Calculated properties

LuSc2Pd4Si4 (space group Immm) by DFT (r2SCAN) → reflectance (λ = 450 nm) 45 %, reflectance (λ = 550 nm) 48 %, reflectance (λ = 633 nm) 50 %, reflectance (λ = 650 nm) 50 %
orthorhombic Mg₅PtAu₂ (space group Pbam) by DFT (r2SCAN) → imaginary part of the interband dielectric function at 3 eV 5.6, imaginary part of the interband dielectric function at 5 eV 3.2